When orthorhombic Al$_2$Ga$_2$PAs$_3$ (space group Fmm2) (-0.75% (001) biaxial strain) is calculated with DFT (r2SCAN), the longest center-to-vertex distance in the P coordination polyhedron is 2.376 Å and the strain perpendicular to the (001) plane is 0.678 %.